Calculated properties

Calculations on an iridium-on-silver antisite defect in AgIrS2O8 (space group C2/m) with HSE06 hybrid DFT (remark: further charges may be stable) yield a donor level (+/0) above Ev of 1.69 eV and a donor ionization energy (+/0) of 1.93 eV. With r2SCAN meta-GGA, we obtain for a (0001)-oriented surface of TiTl2F6 (space group P-3m1) (top layer Tl, then 3 F, from the bulk band edges) a conduction band minimum below the vacuum level of 3.47 eV. With r2SCAN+rVV10, we obtain for a (111)-oriented surface of B1 lanthanum antimonide (top layer half a plane of Sb, then La) a WF of 4.83 eV. With r2SCAN meta-GGA, we obtain for a (100)-oriented surface of hafnium disulphide (space group P2_1/m) (top layer 2 S, then Hf, from the bulk band edges) a conduction band minimum below the vacuum level of 4.72 eV. Calculations on a (10-11)-oriented surface of CuEuAs (space group P6_3/mmc) (top layer Cu, then As) with r2SCAN meta-GGA yield a WF of 3.77 eV. With r2SCAN meta-GGA, we obtain for a (110)-oriented surface of potassium tetrafluorocuprate(II) (space group Cmce) (top layer F, then KF) a Cu magnetic moment (topmost sites, within atomic spheres) of 0.75 Bohr magnetons. Calculations on a randomly mixed alloy of Nb0.238Sn0.762Se2 (space group P-3m1) with r2SCAN+rVV10 yield a ΔE_mix of 29.4 meV/atom, an enthalpic interaction parameter of 0.485 eV per shared site, a net spin magnetization of 0.02 μ_B/atom, a mass per unit volume of 5.76 g/cm³ and a relative excess volume V^E/V_Vegard of 2.9 %. Calculations on a randomly mixed alloy of Ni0.75Cr0.25Si (space group P2_13) with r2SCAN meta-GGA yield an average Cr–Cr nearest-neighbor distance of 2.77 Å, an average first-neighbour Cr–Ni interatomic distance of 2.79 Å, an average first-neighbour Cr–Si interatomic distance of 2.40 Å, an average Ni–Ni nearest-neighbor distance of 2.74 Å and an average first-neighbour Ni–Si interatomic distance of 2.41 Å.